Compound, System, Method, Remark, Result
an interstitial H2 molecule in amorphous Ga2O3, mean over sites beside voids, r²SCAN + transition-state theory, a learned potential made the glass; not checked against measurements, "log10 of the rate per second for H2 converting to one H on a metal site and a hydroxyl, lowest-barrier path, charge 0, at 100 °C 0.2; log10 of the rate per second for H2 converting to one H on a metal site and a hydroxyl, lowest-barrier path, charge 0, at 250 °C 3.5; log10 of the rate per second for H2 converting to one H on a metal site and a hydroxyl, lowest-barrier path, charge 0, at 400 °C 5.3"
gas-phase reaction Ti(NHtBu)(NMe2)3 → Ti(NH2)(NMe2)3 + Me2C=CH2, -, ωB97M(2)//PBE0-D3(BJ), not checked against measurements, ΔH_rxn at 298 K 74.7 kJ mol⁻¹
In-Ga-O in the amorphous phase (In:Ga at. ratio 1:5), "O atom (bonded to 1 In and 2 Ga at 1.84 to 2.17 Å), defect-free, quenched sample 1", r2SCAN, such values missed their lab check; a learned potential made the glass, ¹⁷O quadrupole coupling C_Q (eQV_zz/h) 5.63 MHz; electric field gradient asymmetry parameter 0.10
"RuAl/ZrO2/RuAl capacitor (polar Pca2_1 (001) film, (110) electrodes, short-circuited)", "8 cation planes thick, CsCl-type RuAl strained to fit the film, abrupt single-domain model, polarization counted from cubic fluorite", r²SCAN+rVV10, not checked against measurements, "out-of-plane polarization Pz of the film's central structure, evaluated at zero field with cubic fluorite as the reference 58.3 μC cm⁻²; electric displacement at the centre of the film 58.8 μC cm⁻²; through-thickness strain in the middle of the film relative to bulk strained to the same in-plane lattice -0.3 %; average out-of-plane polar off-centering of cations relative to anions in the bulk 0.29 angstrom"
bond scission of adsorbed CHNH that gives CNH* and H* on ruthenium (0001), -, harmonic transition-state theory on rev-vdW-DF2, this method missed its lab check on barriers, "log₁₀ of the forward rate constant kf (s⁻¹) at 200 °C 6.9; log₁₀ of the forward rate constant kf (s⁻¹) at 300 °C 8.1; log₁₀ of the forward rate constant kf (s⁻¹) at 400 °C 8.9; log10(k_rev/s⁻¹) at 300 °C, per site at unit coverages 6.8"
Cu adatom on Co(0001), -, transition-state theory on RPBE, "the same calculation in r2SCAN+rVV10 missed its lab check on barriers; only a scale, as the barrier is under 3 kT", k_hop per path along the easiest direction (T = 25 °C) 1.6e+11 s⁻¹; k_hop per path along the easiest direction (T = 100 °C) 2.5e+11 s⁻¹; k_hop per path along the easiest direction (T = 250 °C) 4.3e+11 s⁻¹; k_hop per path along the easiest direction (T = 400 °C) 5.8e+11 s⁻¹
"thermal ALD of RuAl on Al-terminated RuAl(100) from Ru(C6H6)(chd), then Al(N(CH3)2)3, then H2", "doses: 10 Pa for 2 s then 100 Pa for 10 s then 100 Pa for 10 s, with 5 s purges, chd: 1,3-cyclohexadiene", a mean-field microkinetic model on optB88-vdW//rev-vdW-DF2 (worse than guessing on published processes), "this model missed its lab check; growth from the precursor alone may be false; the model has no sink for the precursor's carbon, so any that stays limits growth; some by-products' volatility is assumed; the cycles deposit an excess of the co-reactant's metal, off the film's composition, with solid C favoured; the co-reactant alone keeps depositing its own metal", net Al GPC at 400 °C 4100 atoms/nm²; net Ru GPC at 400 °C 0.93 atoms/nm²
"InGaZnO4 (amorphous, low density, 5.53 g/cm³)", "O atom (neighbours Zn at 1.91 Å (which has 4 O), Zn at 2.04 Å (4 O), In at 2.18 Å (6 O), In at 2.25 Å (5 O)), defect-free, quenched sample 1, 1 eV broadening, energy scale calibrated to ZnO's measured peak", r²SCAN with half a core hole, such values missed their lab check; a learned potential made the glass, "O K-edge absorption threshold (taken at a cross-section of 0.25 Mb) 531.60 eV; spectral centroid Ec of the oxygen K-edge absorption in the range 528 to 548 eV 538.66 eV; X-ray absorption peak energy Ep (O K edge, 1st of 4 peaks) 533.2 eV; O K-edge XAS peak position (peak 2 of 4) 536.3 eV; E_peak (O K-edge absorption, peak 3 of 4) 539.4 eV; O K-edge XANES peak energy (peak 4 of 4) 545.7 eV"